First-principles data

Within r²SCAN, LiPd₅Tl₂ [I4/mmm] is found to have a L* of 83, a CIE a* of 2, a b* coordinate in CIELAB colour space of 4 and a CIE 1976 a,b chroma of 4.
Within r²SCAN, Ba₃Pt₂Sn₄ [C2/m] is found to have a L* of 71, a CIE a* of 5, a b* coordinate in CIELAB colour space of 5 and a CIE 1976 a,b chroma of 7.